NaGaHfTe4 (Cm, No. 8)
functional: r2SCAN
mean distance from the Ga site to its 6 nearest neighbours: 2.960 Å

GeGa2S4 (C2/m)
functional: r2SCAN
mean distance from the Ga site to its 6 nearest neighbours: 2.513 Å

Ga3SbSe2Te4 (Pm, No. 6)
functional: r2SCAN+D3(BJ)
mean distance from the Ga site to its 6 nearest neighbours: 2.860 Å

Ga2Ge2Te7 (C2/m, No. 12)
functional: PBEsol
mean distance from the Ga site to its 6 nearest neighbours: 2.949 Å

GaAlN2 (C2/m, No. 12)
functional: r2SCAN
mean distance from the Ga site to its 6 nearest neighbours: 2.086 Å

Ga4SSe5 (C2/m, No. 12)
functional: r2SCAN
mean distance from the Ga site to its 6 nearest neighbours: 2.593 Å

YSc2GaN4 (Cm, No. 8)
functional: r2SCAN
mean distance from the Ga site to its 6 nearest neighbours: 2.265 Å

Zr2GaSe4 (P2/m, No. 10)
functional: r2SCAN
mean distance from the Ga site to its 6 nearest neighbours: 3.084 Å

GdY3Ga4O12 (Pm, No. 6)
functional: PBEsol
mean distance from the Ga site to its 6 nearest neighbours: 1.991 Å